Simulation summary

r2SCAN meta-GGA run on Cu3Ga in Fm-3m, (110) surface plane finished: adsorption energy of H by r2SCAN = -0.34 eV, adsorption energy of S by r2SCAN = -1.34 eV, adsorption energy of H less that of S by r2SCAN = 1.00 eV
r2SCAN meta-GGA run on Mg4Ti6O4N5 in Cmmm, (010) surface, slab: large finished: adsorption energy of H by r2SCAN = 0.19 eV
r2SCAN meta-GGA run on Pd5Be4P in P4/mmm, (001) surface plane finished: adsorption energy of H by r2SCAN = -0.41 eV, adsorption energy of S by r2SCAN = -0.62 eV, adsorption energy of H less that of S by r2SCAN = 0.21 eV
r2SCAN meta-GGA run on Pd4AgHg3 in P4/mmm finished: adsorption energy of H by r2SCAN = -0.28 eV, adsorption energy of H less that of S by r2SCAN = 0.44 eV
r2SCAN meta-GGA run on Ta3Au in P4/nmm, (110) surface plane, slab: large finished: adsorption energy of H by r2SCAN = -1.18 eV
r2SCAN meta-GGA run on YCoC in P4_2/mmc, (001) surface plane, slab: large finished: adsorption energy of H by r2SCAN = -0.73 eV
r2SCAN meta-GGA run on Mo3GaSi5 in C2, (001) surface plane, slab: large finished: adsorption energy of H by r2SCAN = -0.25 eV
r2SCAN meta-GGA run on Ti4TaC3N2 in I4/mmm, (001) surface plane, slab: large finished: adsorption energy of H by r2SCAN = 0.44 eV
r2SCAN meta-GGA run on Nb9Ir26Zn9 in C2/m, (001) surface, slab: large finished: adsorption energy of H by r2SCAN = -0.29 eV
r2SCAN meta-GGA run on Ni3SnGe2 in Immm, (010) surface, slab: large finished: adsorption energy of H by r2SCAN = -0.48 eV, adsorption energy of Cl by r2SCAN = -0.88 eV, adsorption energy of H less that of Cl by r2SCAN = 0.39 eV
r2SCAN meta-GGA run on Zr2Si3Sb in Cmcm, (010) surface, slab: large finished: adsorption energy of H by r2SCAN = -0.16 eV, adsorption energy of CO by r2SCAN = -0.44 eV, adsorption energy of H less that of CO by r2SCAN = 0.27 eV
r2SCAN meta-GGA run on NiHg3Pb in R-3m, (10-11) surface, slab: large finished: adsorption energy of H by r2SCAN = -0.08 eV, adsorption energy of CO by r2SCAN = -1.50 eV, adsorption energy of H less that of CO by r2SCAN = 1.41 eV